[HSE06 (partly with r2SCAN force constants) + T-matrix and Boltzmann transport] wurtzite AlN [P63mc], interstitial Ru, charge +2, no free-carrier scattering, 1e20 defects/cm³, averaged over directions (remark: the same calculation in r2SCAN missed its lab check on dopants that give free carriers; the defect's scattering is probably a little low): phononic thermal conductivity kph at 200 K = 160 W/m-K, phononic thermal conductivity kph at 400 K = 95.6 W/m-K, phononic thermal conductivity kph at 600 K = 71.3 W/m-K
[r2SCAN + T-matrix and Boltzmann transport] 4H-CSi, La replacing C (La_{C}), 4H, La displaced from the h C lattice site, +2 charge state, 1 unpaired electron, no free-carrier scattering, defect density 1×10²⁰ /cm³, directional average (remark: this method missed its lab check on dopants that give free carriers; the defect's scattering is probably a little low; leaves out scattering by the defect's spin or reorientation): phononic thermal conductivity kph at 200 K = 164 W/m-K, phononic thermal conductivity kph at 400 K = 92.6 W/m-K, phononic thermal conductivity kph at 600 K = 69.6 W/m-K
[r2SCAN + T-matrix and Boltzmann transport] zinc-blende BP [F-43m], interstitial Ta, charge +1, no free-carrier scattering, 1e20 defects/cm³ (remark: this method missed its lab check on dopants that give free carriers): phononic thermal conductivity kph at 200 K = 103 W/m-K, phononic thermal conductivity kph at 400 K = 62.2 W/m-K, phononic thermal conductivity kph at 600 K = 49.6 W/m-K
[PBEsol (partly with r2SCAN force constants) + T-matrix and Boltzmann transport] SeZn, Ge replacing Zn (Ge_{Zn}), neutral, defect concentration 1 × 10²⁰ cm⁻³ (remark: the same calculation in r2SCAN missed its lab check; from a small supercell, whose images affect the defect strongly): phononic thermal conductivity kph at 200 K = 13.8 W/m-K, phononic thermal conductivity kph at 400 K = 7.61 W/m-K, phononic thermal conductivity kph at 600 K = 5.14 W/m-K
[PBEsol (partly with r2SCAN force constants) + T-matrix and Boltzmann transport] AsGa, P interstitial defect (P_{i}), 1E20 defects/cc, defect charge -1, free-carrier scattering off (remark: the same calculation in r2SCAN missed its lab check on dopants that give free carriers; the defect's scattering is probably a little low; from a small supercell, whose images affect the defect strongly): phononic thermal conductivity kph at 200 K = 21.4 W/m-K, phononic thermal conductivity kph at 400 K = 13.0 W/m-K, phononic thermal conductivity kph at 600 K = 9.39 W/m-K
[HSE06 (partly with r2SCAN force constants) + T-matrix and Boltzmann transport] β-N4Si3, H replacing N (H_{N}), H_N on the 2c site (3-fold axis), q = -2, relaxed to H_i beside V_N, phonon–carrier scattering neglected, 1e20 cm^-3, directional average (remark: the same calculation in r2SCAN missed its lab check on dopants that give free carriers; the defect's scattering is probably a little low; this method makes the pure crystal's conductivity far too high; rough, as an atom is too loosely held to be harmonic): phononic thermal conductivity kph at 200 K = 135 W/m-K, phononic thermal conductivity kph at 400 K = 74.5 W/m-K, phononic thermal conductivity kph at 600 K = 53.1 W/m-K